1. attack of HF on SiF3-OZr(OH)3 (a cluster representing zirconium silicate) that breaks the Si–O bond in water, 3 further explicit waters, etchant at 1 mol/L, associative path: LC-ωPBE-D3(BJ)/SMD//B3LYP-D4 (remark: this method missed its lab check; the metal has fewer neighbors than in many solids, so may react far more easily than its film; the metal may hold too few waters; forms with a further bridge, which can be much lower, were left out) Gibbs energy barrier at 25 °C (largest rise from the reactants or any minimum reached first) 41.1 kJ/mol, log10 of the Eyring rate per bond in s⁻¹ (25 °C, 1 mol/L of etchant) 5.6
2. hexagonal La2O3 (space group P-3m1), Y on La's site next to Zr on La's site, charge 0, spin 1/2, about Cs symmetry, nucleus: O with 1 Zr at 2.06 Å and 3 La at 2.45 to 2.94 Å, 2.06 Å from the atom with the most spin: r2SCAN on HSE06 geometries (remark: this charge is never the stable one) quadrupole coupling eQVzz/h of ¹⁷O 0.84 MHz, net spin on the atom (in its Voronoi cell) 0.013 electrons
3. OH-terminated m-ZrO2(-111) (4.5 bridging OH nm⁻²), C atom (bonded to 3 H and C; one of 2 alike) of intact adsorbed acetone, coverage 0.75 per nm²: r2SCAN on r2SCAN+rVV10 geometries (remark: a bond of the surface opens) Bader charge of C (ground state) -0.03 e, Bader charge of C (with the core hole, counting its charge) -1.07 e, adsorbate's gain of Bader electrons with the core hole (which overstates the charge transfer) 0.20, range of the initial-state C 1s shifts over the like atoms (highest less lowest) 0.06 eV
4. zircon (ZrSiO4), H at an interstitial site complexed with a La-for-Zr substitution, charge -1, spin 1/2, about C1 symmetry, nucleus: Zr with 8 O at 2.15 to 2.36 Å, with the most spin: PBEsol on HSE06 geometries (remark: this charge is never the stable one) net spin on the atom (in its Voronoi cell) 0.523 electrons
5. amorphous 2:1:2 indium-gallium-zinc oxide, Ga atom (with a share of the trapped electrons; neighbours O at 1.88, 1.89 and 1.95 Å; nearest metal Zn at 2.46 Å; 1.91 Å from the defect) at an O vacancy (charge 0; the missing O was bonded to 1 Ga and 3 Zn; nearest metals Zn at 1.2 Å, Ga at 1.9 Å, Zn at 2.3 Å, Zn at 2.6 Å and Zn at 3.6 Å): DFT (r2SCAN) (remark: such values missed their lab check; a learned potential made the glass) quadrupole coupling C_Q of ⁷¹Ga 18.5 MHz, field-gradient asymmetry η 0.65
6. EtOH adsorbed on bare tetragonal SrTiO3(001), TiO2-ended, coverage 0.83 per nm², intact: r2SCAN+rVV10 (remark: the real surface's reconstruction is left out) net Bader charge on the adsorbate 0.04 e, vacuum level shift on adsorption -0.43 eV
7. Rh(MeCp)(chd) adsorbed on Rh(100), chd: 1,3-cyclohexadiene: r2SCAN+rVV10//rev-vdW-DF2 (remark: the same calculation in rev-vdW-DF2 missed its lab check on binding energies; an adsorbed state has a lower form, perhaps behind a barrier) harmonic free energy of adsorption at 10 Pa (200 °C) -0.91 eV, harmonic free energy of adsorption at 10 Pa (300 °C) -0.64 eV, harmonic free energy of adsorption at 10 Pa (400 °C) -0.37 eV
8. non-crystalline In-Zn oxide of metal composition In:Zn = 1:2, O atom (bonded to 1 In and 3 Zn; 3.63 Å from the defect) at an O vacancy (charge 0; the missing O was bonded to 1 In and 3 Zn; nearest metals Zn at 1.7 Å, Zn at 1.8 Å, In at 2.2 Å, Zn at 2.7 Å and In at 3.0 Å): DFT (r2SCAN) (remark: not checked against measurements; a learned potential made the glass; it may ionize in a larger cell; includes a lasting rearrangement of the glass; with the core hole its sign may differ) initial-state O 1s binding-energy shift (relative to its element's mean in the defect-free film) -0.08 eV, initial-state O 1s binding-energy shift (relative to the same atom without the defect) -0.10 eV